Simulation summary

GaAl3P2S3 [P21] by r2SCANh, of the electrons alone, at long wavelengths => birefringence 0.097, optical refractive index 2.367
zinc hexafluorostannate [Fm-3m] by r2SCAN => crystallographic density Dx 3.93 g/cm^3, energy above the convex hull of competing phases 23 meV/atom, cohesive energy (E_coh) 3.88 eV/atom
PaS [Fm-3m] by r2SCAN => largest atomic magnetic moment 0.55 μ_B, spontaneous magnetization 0.22 T, abs(P(EF)) 66 %, E(lowest non-FM order) − E(FM) 15 meV per magnetic atom
Ti2AlGe3 [Amm2] by r2SCAN => E_form -0.47 eV/atom
Fe3RuS8 [P2/m] by r2SCAN+rVV10 => crystallographic density Dx 5.24 g/cm^3, energy above the convex hull of competing phases 22 meV/atom, cohesive energy (E_coh) 4.43 eV/atom
Cs3Bi2NbV2O12 [Cc] by r2SCAN => modulus of rigidity (G) 20 GPa, modulus of elasticity in tension 51 GPa
δ′-dititanium nitride [I41/amd] by r2SCAN, for the best-conducting or the mean polarisation (remark: above a zero of ε1 at 0.51 eV that is too damped to count) => first plasmon energy Ep (best-conducting or mean polarisation) 14.97 eV
AgGa2AsS2 [I-4m2] by r2SCAN => crystallographic density Dx 4.85 g/cm^3, energy above the convex hull of competing phases 43 meV/atom, cohesive energy (E_coh) 3.42 eV/atom
Mg5CdS6 [C2/m] by r2SCAN => maximum directional lattice thermal conductivity at room temperature from the Boltzmann transport equation with r2SCAN 4.84 W/(m K)
(1 1 4) tungsten phosphide surface [I41md] by r2SCAN => γ_surf 1.95 J m-2
PdPtS2 [P42/m], (121) surface by r2SCAN => γ_surf 0.94 J m-2
LiTa4C4 [I4/m] by PBEsol => modulus of rigidity (G) 138 GPa, modulus of elasticity in tension 338 GPa